| crystal | system | method | carbon-hydrogen distance in the activated complex (bond being broken) [Å] | modulus of the imaginary harmonic frequency of the transition structure on a rigid slab [cm⁻¹] | net atomic Bader charges summed over the adsorbate in the transition state [e] | zero-point energy correction to the forward activation energy [eV] |
|---|---|---|---|---|---|---|
| reaction MeCpH* → (MeCp)* + H* on Ru(0001) | MeCpH: 1-methylcyclopentadiene | rev-vdW-DF2 | 1.51 | 935 | -0.35 | -0.13 |
| surface reaction CH3O_ads → HCHO_ads + H_ads on single-crystal Mo(111) | - | rev-vdW-DF2 | 1.58 | 1013 | -0.94 | -0.18 |
| reaction Rh(EtCp)(cod)* → Rh(cyclo[C(CHCH3)CHCHCHCH])(cod)* + H* on Rh(111) precovered with 1.3 (EtCp) per nm² | 1.57 nm² cell, cod: 1,5-cyclooctadiene | rev-vdW-DF2 | 1.43 | 797 | 0.00 | -0.18 |
| surface reaction CH2CHC_ads → CHCHC_ads + H_ads on single-crystal Ir(111) | - | rev-vdW-DF2 | 1.46 | 746 | -0.41 | -0.14 |